Calculated properties

| formula | symmetry | theory | result |
|---|---|---|---|
| rhombohedral HfTa2Co9 | R-3m | DFT-r2SCAN | density of states at the Fermi level 1.15 per eV per atom |
| hexagonal SrAgGe | P-6m2 | DFT-r2SCAN | modulus of rigidity (G) 25.7 GPa; Young's modulus 65.1 GPa; Poisson ratio (ν) 0.27; mass per unit volume 5.97 g/cm^3; bulk modulus (K) 38.6 GPa; universal anisotropic index 2.6 |
| tetragonal Pd7ZnSb2 | I4/mmm | DFT-r2SCAN | calculated energy band gap 0.0 eV |
| YRuO4 | P21/c | DFT-r2SCAN | electron effective mass me* along the c direction 0.44 m₀; electron m* (∥ b) 1.8 m₀; me* (⊥ bc) 8.9 m₀ |
| monoclinic RbTh2(PO4)3 | C2/c | DFT-r2SCAN | 4p-projected electron count per Rb site in the occupied bands 6.0; Rb 4p-band center vs. VBM (occupied states) -7.98 eV; 6d-projected electron count per Th site in the occupied bands 1.3; Th 6d-band center vs. VBM (occupied states) -3.74 eV; 5f-projected electron count per Th site in the occupied bands 0.5; Th 5f-band center vs. VBM (occupied states) -2.41 eV |
| orthorhombic SrSn3Te4 | Cmmm | r²SCAN+rVV10 shifted to the HSE06 gap | n∞ 4.70; ε∞ 22.1; real part of the complex refractive index at 589 nm 4.83; long-wavelength birefringence 0.208; birefringence at 589 nm 0.978; direct-transition absorption onset at α = 1 × 10⁴ cm⁻¹ 0.68 eV |
| triclinic HgRh(SO4)2 | P-1 | DFT-HSE06 | calculated lowest direct bandgap 1.61 eV; calculated fundamental gap including spin–orbit effects 1.49 eV |
| tetragonal Y4ZrSb5 | I4/mmm | r²SCAN+rVV10 | bare intraband plasma frequency ħω_p 2.83 eV; minimum Drude plasma frequency over polarization directions 2.24 eV; energy of the lowest-lying plasmon 15.32 eV; total solar absorptance of an opaque surface 59 %; T_lum (film thickness 10 nm) 35 %; width of the hyperbolic region 0.00 eV |
| tetragonal TiTa3Mn4 | P4/mmm | DFT-r2SCAN | m(Ti) -0.22 Bohr magnetons |
| CaCoRuB2 | I-4m2 | DFT-r2SCAN | calculated energy band gap 0.0 eV |
| Y4ZrZn5 | P4/mmm | DFT-r2SCAN | cell volume per atom 22 Å³ per atom |
| monoclinic SnTaS4 | C2/m | r²SCAN+rVV10 | plasma energy ħω_p 3.03 eV; root-mean-square Fermi velocity 4.13 ×10⁵ m/s; ρλ 25.4 ×10⁻¹⁶ Ω m²; minimum plasma energy ħω_p 0.96 eV; maximum Drude plasma frequency 3.74 eV; ρλ product along the best axis 16.5 ×10⁻¹⁶ Ω m² |
| tetragonal Ni4CuGa3 | P4/mmm | DFT-r2SCAN | 4p-projected electron count per Ga site in the occupied bands 2.5; centroid of the occupied Ga 4p PDOS (EF = 0) -4.69 eV |
| monoclinic Mg2CrWO6 | P21/c | r²SCAN+U | magnitude of the Cr spin magnetic moment with spin-orbit coupling 2.48 Bohr magnetons; magnitude of the W spin magnetic moment with spin-orbit coupling 0.44 Bohr magnetons; total spin magnetization with SOC 3.97 μB per formula unit |
| rhombohedral K2TaTe3O12 | R-3m | DFT-r2SCAN | worst-axis ρ0λ 58.4 ×10⁻¹⁶ Ω m² |
| monoclinic PdGeTeS2 | C2/m | r²SCAN+rVV10 shifted to the HSE06 gap | n∞ 2.99; ε∞ 8.91; real part of the complex refractive index at 589 nm 3.75; long-wavelength birefringence 0.469; birefringence at 589 nm 0.921; direct-transition absorption onset at α = 1 × 10⁴ cm⁻¹ 1.99 eV |